Calculated properties

With the study of a defect (r2SCAN, against HSE06's band edges), we obtain for F_i in TiGeO4 in P2/c, monoclinic a ΔEf of the defect at midgap under optimal growth conditions for its formation of 3.93 eV and a formation energy of interstitial F at mid-gap, referenced to elemental F of 1.24 eV.
With the study of a defect (r2SCAN+rVV10, against HSE06's band edges), we obtain for Zr_Al in ordered AlSb0.5As0.5 in P-4m2, tetragonal a ΔEf of the defect at midgap under optimal growth conditions for its formation of 2.23 eV.
With the study of a defect (r2SCAN, against HSE06's band edges), we obtain for I_Te in ordered SiTe1.25Se0.75 in I-4, tetragonal a ΔEf of the defect at midgap under optimal growth conditions for its formation of 1.54 eV.
Calculations on Ca on Dy's site in Dy3YSe6 in R3 with the study of a defect (r2SCAN, against HSE06's band edges, with one trapped carrier's self-interaction removed) yield a ΔEf of the defect at midgap under optimal growth conditions for its formation of -0.07 eV.
Calculations on interstitial H in Cs3BiO in P31 with the study of a defect (r2SCAN+rVV10, against HSE06's band edges) yield a ΔEf of the defect at midgap under optimal growth conditions for its formation of 0.76 eV.
With the study of a defect (r2SCAN+rVV10, against HSE06's band edges), we obtain for H_i in LiCaAs in P-62m, hexagonal a ΔEf of the defect at midgap under optimal growth conditions for its formation of 1.21 eV.
Calculations on Sb_Te in CdBeTe2 in Pna21, orthorhombic with the study of a defect (r2SCAN+rVV10, against HSE06's band edges, with one trapped carrier's self-interaction removed) yield a ΔEf of the defect at midgap under optimal growth conditions for its formation of 0.16 eV.
With the study of a defect (r2SCAN, against HSE06's band edges), we obtain for C on N's site in LiZnGe3N5 in P21 a ΔEf of the defect at midgap under optimal growth conditions for its formation of 2.36 eV.